DFT results

* GdSn2 intermetallic [Cmcm]: PBEsol calculated electronic band gap 0.00 eV
* TiPt8 intermetallic, slab model of the (100) surface, about 8 Å thick: HSE06 calculated electronic band gap 0.00 eV
* IrNi3CuAl5 [P4mm]: HSE06 calculated electronic band gap 0.00 eV
* PtSe2Br2 [C2/m], atomically thin sheet, 3 layers: HSE06+D3 calculated electronic band gap 1.29 eV
* Ti12Al3CdP2 (titanium aluminum cadmium phosphide) [P-6]: r²SCAN calculated electronic band gap 0.00 eV
* Hf4RhIn intermetallic [P4/mmm], (110) slab, 4.6 Å film: r²SCAN calculated electronic band gap 0.00 eV
* Ag3Cu2Pt2 intermetallic [Fmmm]: PBEsol calculated electronic band gap 0.00 eV
* HfSbTe4 [C2/m]: HSE06+D3(BJ) calculated electronic band gap 0.00 eV